DFT results

Q: What does DFT (r2SCAN) give for Ca5Sn2 [Ibam]?
A: The field gradient Vzz (Sn) is -3.75 ×10²¹ V/m² and the field gradient's asymmetry (Sn) is 0.43.

Q: What does DFT (r2SCAN) give for ZrNb<sub>2</sub>Ge [Cmcm, #63]?
A: The field gradient Vzz (Zr) is -4.56 ×10²¹ V/m², the field gradient's asymmetry (Zr) is 0.92, the quadrupole coupling size (Zr) is 19.4 MHz, the highest NQR line (Zr) is 5.20 MHz, the field gradient Vzz (Ge) is -2.45 ×10²¹ V/m² and the field gradient's asymmetry (Ge) is 0.86.